At the EAM (force field) level, Mo2 W1 (Cmcm) shows a volume of 15.8 Å³ per atom. At the vdW-DF-C09 level, a (100)-oriented Al4 Cu1 Ru1 surface (I422) (film thickness 9.0 Å) shows a work function of 4.22 eV. According to PET-OMat-S (machine-learned potential), Ag1 K3 O8 Se2 (P-3m1) has a volume of 17.3 Å³ per atom. According to DFT-PBEsol, a (111)-oriented film of Au (approx. thickness 12 Å, Pt instead of the outermost Au) has a work function of 5.85 eV. At the MACE-MPA-0 (machine-learned potential) level, Cs4Sn3PbCl12 (Im-3m) shows a shear modulus (Hill average) of 10.90 GPa, a Young's modulus (Hill average) of 28.20 GPa, a highest zone-centre vibration of the computed cell of 269.7 cm⁻¹, a Poisson's ratio (Hill average) of 0.293, a longitudinal speed of sound in a polycrystal of 3.276 km/s and a transverse speed of sound in a polycrystal of 1.771 km/s. According to DFT-PBEsol, a (110)-oriented ordered PbTe0.5Se0.5 surface (Pmc21) (film thickness 9.6 Å) has a surface energy of 0.20 J/m². At the DFT-PBE level, Au1 Mg1 (R-3m) shows a calculated band gap of 0.00 eV. At the optB88-vdW level, a nanosheet of Ge1 Sb2 Se2 Te2 (R3m) (layer number N = 1) (remark: doubtful: it includes the strain energy of another functional's geometry) shows an energy of formation of -0.10 eV per atom. According to PBE+D3(BJ), a nanosheet of In1 Te1 (R3m) (layer number N = 1) has a hole mass (harmonic mean over directions) of 3.100 m_e. According to DFT-PBE, a (111)-oriented In3 La1 surface (Pm-3m) (film thickness 8.3 Å) has a mean distance to the nearest neighbour of 3.294 Å, a distance between the film's outermost nuclei of 5.557 Å and a shortest distance between two atoms of 3.218 Å. At the DFT-HSE06 level, a Tl substitutional on Pb in a sheet of I2 Pb1 (1 of 12 replaced) shows a calculated widest gap near the Fermi level of 2.139 eV, a calculated gap between filled and empty levels of 0.646 eV, a net spin moment of the cell of 1 μB and a largest spin moment on one atom of 0.264 μB. According to DFT-PBEsol, a (100)-oriented Ge2 Nb1 Si2 Ti1 surface (C2) (film thickness 8.5 Å) has a mean distance to the nearest neighbour of 2.587 Å, a distance between the film's outermost nuclei of 6.780 Å and a shortest distance between two atoms of 2.544 Å. According to DFT-r2SCAN, Ni1 Pd1 Si2 (P21/m) has a density of states within about 0.2 eV of the Fermi level of 0.301 states/eV per atom. According to PBE0@PBE, a (010)-oriented Ge1 N4 Si2 surface (P21/m) (film thickness 4.4 Å) has an ionization potential of 7.16 eV. At the DFT-PBE level, a (11-20)-oriented Cl1 Cu1 La1 N1 surface (R3m) (film thickness 8.0 Å) shows a mean distance to the nearest neighbour of 2.013 Å and a distance between the film's outermost nuclei of 6.452 Å. At the DFT-PBE level, a (110)-oriented B2 KCl surface (film thickness 8.1 Å) shows a mean distance to the nearest neighbour of 3.289 Å, a distance between the film's outermost nuclei of 5.415 Å and a shortest distance between two atoms of 3.260 Å.